compound & system & theory & remark & result \\
\hline
atomic I adsorbed on Co/Si-terminated CoSi(100) precovered with 4.3 PF$_3$ per nm² & 1.17 nm² cell & rev-vdW-DF2 & this method missed its lab check on clean surfaces & adsorption energy (negative if bound) -2.57 eV; change in adsorption energy from the clean surface (positive if weaker) 0.13 eV \\
the reactant complex of the gas-phase ligand exchange CuI + SiCl4 → CuCl + SiCl3I & singlet & r2SCAN-D4//ωB97X-D3(BJ) & not checked against measurements & enthalpy at 298 K relative to the separated reactants -83.9 kJ/mol \\
reaction Ti(C6H6)2* → Ti(cyclo[CCHCHCHCHCH])(C6H6)* + H* on Si-terminated C54-TiSi2(111) precovered with 5.5 I per nm² & 1.82 nm² cell & harmonic transition-state theory on rev-vdW-DF2 & this method missed its lab check on clean surfaces' barriers; the barrier may be too low, as DFT didn't follow the whole path; any barrier to entering the layer is left out; may be too fast, as any rise to the separated fragments isn't counted & log10 of the reaction probability per collision from the gas (300 °C, if the layer doesn't block it) -3.0 \\
alpha-aluminum(III) oxide & C$_{\mathrm{O}}$-Ge$_{\mathrm{Al}}$, charge +1, C1 symmetry, atom: the defect's C, with 1 Ge and 3 Al as neighbours & r²SCAN & - & single-atom (Einstein) wavenumber (stiffest axis, with all other atoms held) 869 cm-1; single-atom (Einstein) wavenumber (middle axis, with all other atoms held) 577 cm-1; single-atom (Einstein) wavenumber (softest axis, with all other atoms held) 414 cm-1 \\
gas-phase reaction Ti(CH$_3$)Cl$_3$ + H$_2$O$_2$ → Ti(CH$_3$)(OOH)Cl$_2$ + HCl & - & r2SCAN-D4//ωB97X-D3(BJ) & the same calculation in ωB97M-V missed its lab check on activation energies & activation enthalpy at 298 K (from separated reactants, singlet path) 3.5 kJ/mol \\
dissociative electron ionisation of an isolated TiF$_4$(OH$_2$) molecule giving neutral TiF$_3$(OH$_2$), F⁺ and 2 outgoing electrons & - & CCSD(T)//ωB97X-D3(BJ) & not checked against measurements; some of this molecule's thresholds have a large triples correction & thermochemical threshold energy at 0 K 22.84 eV \\
a free-standing (111) film of 5 cation layers cut from monoclinic (P21/c) HfO2 & with 3 HCl taken up on each face per 49 Å² cell & r2SCAN+rVV10 & not checked against measurements; sensitive to the arrangement of H; the k-mesh can miss a band edge & ionisation energy (mean of both faces) 7.99 eV; electron affinity (mean of both faces) 4.31 eV \\
Hf$_{0.5}$Zr$_{0.5}$O$_2$ in the polar orthorhombic Pca2_1 phase & (011) film at +1% biaxial strain, one quasi-random Hf16Zr16O64 cell, uniform polarization reversal through the tetragonal structure & PBEsol & not checked against measurements & switching barrier 62.9 meV per formula unit; spontaneous polarization (half the charge switched along c) 52.0 μC/cm² \\
the aqueous conversion of [Co(C3H4N2)3(H2O)3]²⁺ (octahedral, quartet, ligand bound by 3 ring N, protonated at ring N ×3) to [Co(C3H4N2)3(H2O)2]²⁺ (trigonal bipyramidal, quartet, ligand bound by 3 ring N, protonated at ring N ×3) & balanced by liquid water; ligand, in any protonation state: imidazole & ωB97M-V/SMD//B3LYP-D4 with no outer waters & not checked against measurements & standard Gibbs energy change at 25 °C 4.2 kJ/mol \\
GaAs(110) with OH on every surface Ga and H on every surface As, one per atom & reaction O-H* + ZnEt2 → O-ZnEt* + C2H6 (first ligand exchange), 1.35 nm² cell & RPBE//r2SCAN+rVV10 & not checked against measurements & adsorption energy before reaction (negative if bound) 0.39 eV; reaction energy (from the separated reactants to the separated products) -0.70 eV; reaction energy (from the separated reactants to the adsorbed products, before desorption) -0.53 eV; desorption energy of the gaseous product -0.17 eV \\
the third transition state in the aqueous cleavage of the Si-Si bond of SiH2F-SiH3 (a cluster model of silicon) by NH2O⁻ & 3 further explicit waters, etchant at 1 mol/L, associative path; at this point: Si-Si breaks & ωB97M-V/SMD//B3LYP-D4 & - & Si-Si Wiberg bond order (bond to the leaving group) 0.37; intrinsic atomic orbital charge on the central Si 1.28 e; intrinsic atomic orbital charge on the leaving Si -0.17 e \\
clean monoclinic WO$_3$(001) & reaction NH3 → NH2* + H* (dissociative adsorption), 1.08 nm² cell & r2SCAN+rVV10 & this method missed its lab check on barriers; the saddle may be that of another motion & activation barrier (from the adsorbed state) 1.97 eV; transition-state energy (relative to the separated reactants) 0.40 eV; reverse barrier 0.04 eV \\